[GW (G₀W₀@HSE06)] Zr4Rh4AsP3 in P-43m: computed band gap = 2.0 eV
[SevenNet-l3i5 (machine-learned potential)] HfTa2NbC4 in No. 123: elastic constant C44 = 128.5 GPa, Poisson's ratio (Hill average) = 0.265, longitudinal speed of sound in a polycrystal = 6.508 km/s, transverse speed of sound in a polycrystal = 3.679 km/s, elastic Debye temperature = 538.0 K
[PET-OMat-S (machine-learned potential)] Sc3YO in Pm-3m, at 0.5 GPa: lowest optical phonon at the zone centre (negative if imaginary) = 168.6 cm⁻¹
[HSE06] Cs3In2I5 in No. 12: formation energy = -1.3 eV/atom
[WC] DyY2Si6 in No. 166 (remark: doubtful: the run may have ended in a false, metastable or unconverged electronic or spin state): density of states within about 0.2 eV of the Fermi level = 3.084 states/eV per atom, largest spin moment on one atom = 0.000 μB
[HSE06] BaAl2Se4 in Ama2: computed smallest direct gap = 3.565 eV
[optB88-vdW] Li2AuGa in No. 216: density of states within about 0.2 eV of the Fermi level = 0.306 states/eV per atom, mean Fermi velocity = 10.05 10⁵ m/s
[r2SCAN] AgAlSiSe4 in No. 82: density = 4.588 g/cm³, mean distance to the nearest neighbour = 2.361 Å, lattice constant a = 5.822 Å, lattice constant c = 10.23 Å, mean distance from Se to its 3 nearest neighbours = 2.455 Å